Crystal; Space group; Case; Method; Remark; Result
Al3As3GaSb; Amm2; -; HSE06 hybrid DFT; -; E_form -0.47 eV per atom
Y3LuZr2P6 (yttrium lutetium zirconium phosphide); Amm2; -; DFT (PBEsol); doubtful: it relaxed to a cell whose proportions differ from the given one's by over 8%; "electronic DOS in a window of about ±0.4 eV centered on the Fermi energy 0.271 states/eV per atom; isotropic shear modulus μ (Hill approximation) 73.52 GPa; aggregate Young's modulus Y (VRH) 180.2 GPa; ω_max(Γ) of the simulation cell 338.9 cm⁻¹; ΔH_mix relative to Y2ZrP3 (I4/mmm) and Lu2ZrP3 (I4/mmm) 3.238 meV per atom; Hill-averaged Poisson ratio 0.226"
Ni2AuGa intermetallic; P4/mmm; (001) in-plane biaxial strain of -2.4%; DFT (PBEsol); -; "electronic DOS in a window of about ±0.2 eV centered on the Fermi energy 0.432 states/eV per atom; mean Fermi velocity ⟨v_F⟩ 2.026 10⁵ m/s; strain energy per atom 9.686 meV per atom; average in-plane stress (tensile positive) -5.429 GPa"
CaC2N2SeS; P-1; -; r2SCAN+SOC; doubtful: it relaxed to a cell whose proportions differ from the given one's by over 8%; calculated bandgap energy 3.49 eV
LaAuSeTe; R-3m; -; r2SCAN meta-GGA; -; lowest ω_opt(Γ) (< 0 if imaginary) 25.30 cm⁻¹
Mg2Sc6C (magnesium scandium carbide); Fm-3m; -; MACE-MPA-0 (machine-learned potential); without LO-TO splitting; maximum zone-center phonon frequency (no LO-TO splitting) 399 cm⁻¹
CGe4Sn; I-4m2; at p = 3 GPa; DFT (PBEsol); without LO-TO splitting; maximum zone-center phonon frequency (no LO-TO splitting) 479 cm⁻¹
Pb2MgSnTe4; P4mm; on the lattice of Pb2CdSnTe4; DFT (PBEsol); doubtful: the gap is so narrow that the bands may be crossed or inverted; calculated E_g (direct) 0.224 eV
Al3As3InSb; P3m1; -; DFT-LDA; -; m_e* 0.09 m₀
MnSi2 (manganese silicide); P6222; -; PBEsol+DMFT; -; "max. long-lived d moment (PM state) 0.669 μ_B; largest unscreened (instantaneous) d-shell local moment 1.923 μ_B; quasiparticle mass enhancement 1.815"
Al3AsInP3; P3m1; -; SCAN+rVV10; -; calculated E_g (direct) 2.055 eV
LiSbSe2; R-3m; -; DFT (PBEsol); -; "elastic modulus C13 25.27 GPa; elastic modulus C33 61.65 GPa; elastic modulus C44 24.62 GPa; Hill-averaged Poisson ratio 0.246; polycrystalline P-wave velocity 3.853 km/s; transverse elastic wave velocity in the polycrystal 2.236 km/s"